Computed values

At the PBE0-D3(BJ)//ωB97X-D3(BJ) level, the gas-phase DEA channel AlCl₂(NiPr₂) + e⁻ → AlCl₂⁻ + NiPr₂ (remark: not checked against measurements) shows a 0 K thermochemical threshold energy of 1.50 eV.

At the HSE06-D3(BJ)//r2SCAN+rVV10 level, the ligand transfer O* + CF4 → O-CF3* + F*, which hands F to a top Al atom (originally bonded to 3 O) on bare α-Al2O3(0001) (1.37 nm² cell) (remark: not checked against measurements; other bonds change too) shows an energy change from the separated reactants to the product of -2.23 eV.